1. amorphous SiO<sub>2</sub> with a surface OH density of 4.1 nm⁻², band of the O-H stretch of hydrogen-bonded OH bonded to Si (one mode per cell) at the reacting site before the step O-H* + O-Hf(OMe)3* → (O)2Hf(OMe)2* + MeOH (earlier: Hf(OMe)4 monomer binds at O-H and loses OMe as MeOH), 1.5 nm² supercell: r2SCAN+rVV10 (remark: such values missed their lab check in r2SCAN+rVV10; one small patch, and a learned potential made the glass; rough for a hydrogen-bonded group) band position with Morse anharmonic correction 3030 cm-1
2. hydroxylated (-111)-oriented monoclinic HfO<sub>2</sub> surface with 2.3 × 10¹⁴ terminal and 2.3 × 10¹⁴ bridging OH per cm², band of the O-H stretch of hydrogen-bonded OH bonded to two Hf (2 modes per cell) at the reacting site before the step O-H* + Si2Cl6 → O-Si(SiCl3)Cl2* + HCl (SiCl3 = trichlorosilyl), 1.3 nm² supercell: r2SCAN+rVV10 (remark: such values missed their lab check in r2SCAN+rVV10; rough for a hydrogen-bonded group) band position with Morse anharmonic correction 2811 cm-1
3. hydroxylated anatase TiO2(001), with 4.7 terminal OH per nm², band of the O-H stretch of hydrogen-bonded OH bonded to Ti (the lower in wavenumber of 2 such; 2 modes per cell), 1.3 nm² cell: r2SCAN+rVV10 (remark: such values missed their lab check in r2SCAN+rVV10; the real surface's full reconstruction is left out; rough for a hydrogen-bonded group) band position with Morse anharmonic correction 2605 cm-1
4. amorphous InGaZnO<sub>4</sub> with a surface OH density of 6.9 nm⁻², band of the N-H stretch of hydrogen-bonded NH bonded to C and Si (one mode per cell) at the reacting site before the step O-SiH2(NHtBu)* + H2O → O-SiH2(OH)* + tBuNH2 (earlier: SiH2(NHtBu)2 binds at O-H and loses NHtBu as tBuNH2), 1.2 nm² supercell: r2SCAN+rVV10 (remark: such values missed their lab check in r2SCAN+rVV10; one small patch, and a learned potential made the glass; rough for a hydrogen-bonded group) band position with Morse anharmonic correction 3138 cm-1